Computed values

formula; case; functional; remark; bulk energy difference ΔE (equally strained parent crystal minus unstrained monoclinic P21/c) [meV per cation]
t-HfO2 (101) slab in vacuum (P42/nmc, 5 cation layers); hkl for a 3.6 × 3.6 × 5.2 Å cell, ε_biax = +3%, bare, symmetry enforced; LDA on r2SCAN+rVV10 geometries; not checked against measurements; 181.3